Computed values

| crystal | symmetry | functional | d ln μ/d ln V of the magnetic moment μ | hydrostatic bulk modulus [GPa] |
|---|---|---|---|---|
| FeIr2Cu | R-3m | r²SCAN | 1.12 | 248 |
| Hf3MnN | Cmcm | r²SCAN | 1.10 | 135 |
| Co4Ni5 | I4/m | r²SCAN | 0.40 | 217 |
| V2CoSi | Ama2 | r²SCAN | 4.54 | 210 |